Computed values

Q: What does DFT (PBEsol) give for copper (Cu) in Fm-3m?
A: The density of electronic states g(E) within roughly 0.2 eV on either side of the Fermi level is 0.297 states/eV per atom, the Fermi-surface average of vF is 10.96 10⁵ m/s, the G_Hill is 58.58 GPa, the modulus of elasticity (Hill average) is 157.1 GPa, the stiffness matrix element C11 is 204.4 GPa and the stiffness matrix element C12 is 144.6 GPa.
Experiment gives Cu (Fm-3m) a shear modulus of 48.3 GPa (293 K, 99.9% purity), a Young's modulus of 130 GPa (fcc), a C11 of 170.2 GPa (single crystal) and a C12 of 124.9 GPa (single crystal, extrapolated to 0 K).

Task: estimate the DFT (PBEsol) result for AgCuCl2 in P3m1.
Answer: calculated band gap 0.24 eV